Calculated properties

DFT-PBE run on c-Si, (111) slab, slab thickness 12.6 Å, H-passivated finished: E_surf with the bulk solid and H2 molecules as reference states = 0.093 J/m2
DFT-PBEsol run on orthorhombic FeMoP (Pnma, #62), (010) slab, film thickness 7.3 Å (remark: doubtful) finished: average distance from each atom to its closest neighbor = 2.294 Å, film thickness t from the outermost nuclear positions = 5.672 Å, separation of the closest pair of atoms = 2.198 Å
HSE06+D3(BJ) run on rhombohedral Al2Se3 (R3, #146), Sb_Se (site 2 of 4), 1 in every 24 substituted finished: calculated width of the largest electronic gap close to EF = 1.777 eV, calculated HOMO-LUMO energy gap ΔEHL = 0.239 eV, total magnetic moment per cell = 1 μB, highest spin magnetic moment among all atomic sites = 0.094 μB [experimental value: undoped Al2Se3 (α): band gap = 3.1 eV]
DFT (LDA) run on rhombohedral AsIn2P (R3m, #160), (11-20) slab, film thickness 8.6 Å finished: calculated band gap = 0.96 eV